Formula	Symmetry	Case	Method	Remark	Result
SrLaAuTe2Se	Cmcm	holes	HSE06 + SOC	-	Seebeck coefficient S at T = 300 K and doping concentration 1e+18 cm⁻³ 400 μV K⁻¹; Seebeck coefficient S at T = 300 K and doping concentration 1e+19 cm⁻³ 220 μV K⁻¹; Seebeck coefficient S at T = 300 K and doping concentration 1e+20 cm⁻³ 106 μV K⁻¹; Seebeck coefficient S at T = 300 K and doping concentration 1e+21 cm⁻³ 27 μV K⁻¹
Al2 N2 O3 Si1 Sr1	P212121	holes	r²SCAN + SOC	The holes are so heavy that they may hop rather than move in bands, which the calculation assumes	Seebeck coefficient S at T = 300 K and doping concentration 1e+18 cm⁻³ 709 μV K⁻¹; Seebeck coefficient S at T = 300 K and doping concentration 1e+19 cm⁻³ 511 μV K⁻¹; Seebeck coefficient S at T = 300 K and doping concentration 1e+20 cm⁻³ 314 μV K⁻¹; Seebeck coefficient S at T = 300 K and doping concentration 1e+21 cm⁻³ 123 μV K⁻¹
Al1 F1 O4 Sr3	I4/mcm	holes	HSE06 + SOC	-	Seebeck coefficient S at T = 300 K and doping concentration 1e+18 cm⁻³ 679 μV K⁻¹; Seebeck coefficient S at T = 300 K and doping concentration 1e+19 cm⁻³ 481 μV K⁻¹; Seebeck coefficient S at T = 300 K and doping concentration 1e+20 cm⁻³ 287 μV K⁻¹; Seebeck coefficient S at T = 300 K and doping concentration 1e+21 cm⁻³ 117 μV K⁻¹
hexagonal BaBr2	P-62m	electrons	r²SCAN + SOC	-	Seebeck coefficient S at T = 300 K and doping concentration 1e+18 cm⁻³ -422 μV K⁻¹; Seebeck coefficient S at T = 300 K and doping concentration 1e+19 cm⁻³ -230 μV K⁻¹; Seebeck coefficient S at T = 300 K and doping concentration 1e+20 cm⁻³ -78 μV K⁻¹
Mg1 O5 Se2	Pbcn	holes	HSE06 + SOC	-	Seebeck coefficient S at T = 300 K and doping concentration 1e+18 cm⁻³ 547 μV K⁻¹; Seebeck coefficient S at T = 300 K and doping concentration 1e+19 cm⁻³ 351 μV K⁻¹; Seebeck coefficient S at T = 300 K and doping concentration 1e+20 cm⁻³ 166 μV K⁻¹; Seebeck coefficient S at T = 300 K and doping concentration 1e+21 cm⁻³ 47 μV K⁻¹
C1 N4 Sr4	Pnma	electrons	HSE06 + SOC	-	Seebeck coefficient S at T = 300 K and doping concentration 1e+18 cm⁻³ -392 μV K⁻¹; Seebeck coefficient S at T = 300 K and doping concentration 1e+19 cm⁻³ -202 μV K⁻¹; Seebeck coefficient S at T = 300 K and doping concentration 1e+20 cm⁻³ -66 μV K⁻¹
anatase TiO2	I41/amd	holes	r²SCAN + SOC	-	Seebeck coefficient S at T = 300 K and doping concentration 1e+18 cm⁻³ 675 μV K⁻¹; Seebeck coefficient S at T = 300 K and doping concentration 1e+19 cm⁻³ 477 μV K⁻¹; Seebeck coefficient S at T = 300 K and doping concentration 1e+20 cm⁻³ 283 μV K⁻¹; Seebeck coefficient S at T = 300 K and doping concentration 1e+21 cm⁻³ 120 μV K⁻¹
Mg(H2PO4)2·4H2O	P-1	electrons	r²SCAN + SOC	-	Seebeck coefficient S at T = 300 K and doping concentration 1e+18 cm⁻³ -406 μV K⁻¹; Seebeck coefficient S at T = 300 K and doping concentration 1e+19 cm⁻³ -215 μV K⁻¹; Seebeck coefficient S at T = 300 K and doping concentration 1e+20 cm⁻³ -68 μV K⁻¹